Calculated properties

* In5 Ta1 Ti6 [Cmmm, orthorhombic], (010) slab, 19.7 Å film: OFR2 (remark: doubtful: it includes the strain energy of another functional's geometry) surface formation energy 1.4 J/m²
* Ge2 Pd1 Pt5 Si1 [Amm2, orthorhombic], (010) slab, 5.7 Å film: r2SCAN+D3(BJ) (remark: doubtful: it includes the strain energy of another functional's geometry) surface formation energy 1.9 J/m²
* Pd1 Rb2 Se2 [Immm, orthorhombic], (100) slab, 7.6 Å film: PBEsol surface formation energy 0.7 J/m²
* Cd1 Te3 Zn2 [Imm2, orthorhombic], (010) slab, 19.7 Å film: r2SCAN+D4 surface formation energy 0.4 J/m²
* Au1 La1 O1 [P4/nmm, tetragonal], (101) slab, 7.0 Å film: AM05 (remark: doubtful: it includes the strain energy of another functional's geometry) surface formation energy 0.7 J/m²
* Pt5 W1 [Cmmm, orthorhombic], (010) slab, 5.9 Å film: PBEsol surface formation energy 2.0 J/m²
* Ni1 Sb1 Te1 [P2<sub>1</sub>3, cubic], (001) slab, 9.4 Å film: LDA (remark: doubtful: it includes the strain energy of another functional's geometry) surface formation energy 0.6 J/m²
* Al5 Co1 Rh4 [P4/mmm, tetragonal], (110) slab, 8.3 Å film: r2SCAN surface formation energy 2.1 J/m²
* Ag1 Pt4 [I4/m, tetragonal], (101) slab, 9.9 Å film: vdW-DF3-opt2 (remark: doubtful: it includes the strain energy of another functional's geometry) surface formation energy 2.2 J/m²
* Ta2NbAsP2 [Amm2], (010) surface, 10.0 Å film: vdW-DF (remark: doubtful: it includes the strain energy of another functional's geometry) surface formation energy 2.4 J/m²
* Al4 Cu2 Ti3 [C2/m, monoclinic], (001) slab, 13.5 Å film: BEEF-vdW (remark: doubtful: it includes the strain energy of another functional's geometry) surface formation energy 1.7 J/m²
* TiRu3Al2 [Cmmm], (010) surface, 6.3 Å film: HSE06 (remark: doubtful: it includes the strain energy of another functional's geometry) surface formation energy 2.3 J/m²